First-principles data

crystal, symmetry, case, method, remark, result
SrIrBN, P4/nmm, -, rMS-RPBEl, -, density of states within about 0.2 eV of the Fermi level 0.427 states/eV per atom
YScSe2, R3m, "neutral Se vacancy (site 2 of 2), 28-atom cell, from the pure elements", r2SCAN+SOC, doubtful: it includes the strain energy of another functional's geometry, formation energy 4.91 eV
hexagonal LaNi3Zn2, P6/mmm, "neutral vacant lanthanum site (Va_La), 36-atom cell, from the pure elements", DFT (r2SCAN), -, formation energy 1.76 eV
orthorhombic Sc5Ga2Si, Fmmm, "niobium substituting for scandium (Nb_Sc) (11-fold site), 1 in 20", DFT (r2SCAN), -, lattice constant a 10.14 Å; lattice constant b 10.10 Å; lattice constant c 12.50 Å; mean distance from the doped site to its 11 nearest neighbours 3.037 Å; change in volume per atom -1.307 %
triclinic Sc5O2, P-1, "vanadium substituting for scandium (site 3 of 3), 1 in 20", DFT-PBEsol, -, density of states within about 0.4 eV of the Fermi level 0.995 states/eV per atom
ZrTiSnS6, -, "bromine substituting for sulfur (Br_S) (site 1 of 2) in a sheet, 1 in 24", TM, -, calculated widest gap near the Fermi level 0.753 eV; calculated gap between filled and empty levels 0.000 eV
orthorhombic Au2BrI, Cmme, "neutral iodine-on-bromine antisite defect (I_Br), 32-atom cell", r2SCAN+D3(BJ), -, mean outward shift of the defect site's first shell of neighbours 0.081 Å; largest shift of a host atom 0.097 Å
rhombohedral Ag4Sn2Se5, R-3m, -, r2SCAN+D3(BJ)-ATM, -, formation energy -0.16 eV per atom
tetragonal BaMg2Ge2, I4/mmm, "tin substituting for magnesium (Sn_Mg), 1 in 10", DFT-PBEsol, -, substitution energy 0.44 eV
LaCoZn, P-62m, -, DFT (r2SCAN), -, density of states within about 0.2 eV of the Fermi level 0.666 states/eV per atom
hexagonal BaW3Se3, P63/m, -, DFT (r2SCAN), doubtful, density of states within about 0.4 eV of the Fermi level 0.337 states/eV per atom
trigonal HfZr3S4Se4, P3, "antimony substituting for sulfur (Sb_S) (next to 1 Hf and 2 Zr), 1 in 12", rVV10, doubtful, substitution energy 3.18 eV
rhombohedral ScZn2SbO6, R3, "neutral vacant antimony site (Va_Sb), 40-atom cell", DFT (r2SCAN), -, mean outward shift of the defect site's first shell of neighbours 0.186 Å; largest shift of a host atom 0.321 Å
rhombohedral Ti2InN, R3m, "neutral interstitial boron (B_i), 28-atom cell, from the pure elements", SevenNet-l3i5 (machine-learned potential), -, formation energy 1.17 eV
rhombohedral Co2PdNi5, R3m, -, PET-OMat-S (machine-learned potential), without LO-TO splitting, highest zone-center phonon 292 cm⁻¹
tetragonal Rb2N3I, P4/mbm, "(100)-oriented surface, 6.2 Å film", HISS, -, calculated band gap 5.29 eV
orthorhombic HfTiTe4, Imma, "(110)-oriented surface, 11.0 Å film", DFT (r2SCAN), -, ionization energy 5.22 eV
AlB2-type MgB2, P6/mmm, "Co substituting for Mg, 1 in 8", DFT (r2SCAN), -, lattice constant a 3.047 Å; lattice constant c 3.423 Å; mean distance from the doped site to its 12 nearest neighbours 2.405 Å; change in volume per atom -3.806 %
orthorhombic B5N4As, Imm2, -, DFT (LDA), -, density of states within about 0.4 eV of the Fermi level 0.032 states/eV per atom
tetragonal Pd8In2Bi, P4/mmm, "neutral bismuth interstitial (Bi_i), 33-atom cell", DFT-PBEsol, -, density of states within about 0.4 eV of the Fermi level 0.416 states/eV per atom
tetragonal RbLiTe, P4/nmm, "cesium substituting for rubidium (Cs_Rb), 1 in 16", SevenNet-l3i5 (machine-learned potential), -, substitution energy 0.02 eV
tetragonal Cd4ZnTe5, I-4, -, DFT-PBEsol, -, volume 32.8 Å³ per atom
SrCr2P2, I4/mmm, "La substituting for Sr, 1 in 5", PBEsol+DMFT, -, largest lasting moment of a d shell in the paramagnet 1.270 μB; largest instantaneous moment of a d shell 2.314 μB
A15 niobium-tin, -, -, DFT (LDA), -, density of states within about 0.4 eV of the Fermi level 1.201 states/eV per atom